Simulation summary

Within r2SCAN+U, Ni2PtF8 [C2/m] is found to have an electrons per atom (filled shells, Ni 3d) of 8.1, a band centre from the valence band top (filled shells, Ni 3d) of -2.18 eV, an electrons per atom (filled shells, Pt 5d) of 7.4, a band centre from the valence band top (filled shells, Pt 5d) of -3.16 eV, an electrons per atom (filled shells, F 2p) of 5.6 and a band centre from the valence band top (filled shells, F 2p) of -3.48 eV.